Simulation summary

r²SCAN+rVV10 gives a single Co adatom on Mo(110) with In in a quarter of its top layer (remark: the added element's arrangement is assumed) an adatom–Mo bond length (shortest) at the most stable site of 2.47 angstrom, a height above the topmost atom of the clean surface at the most stable adsorption site of 1.14 angstrom, a Bader partial charge at the energetically preferred site of -0.21 e and an absolute Hirshfeld spin moment of the adatom at its most stable site of 2.04 μB.